Calculated properties

compound & symmetry & functional & bulk modulus [GPa] \\
\hline
EuPtCd$_2$ & Cmcm & r2SCAN & 69 \\
ScMg$_4$Au$_3$ & Pbam & r2SCAN & 76 \\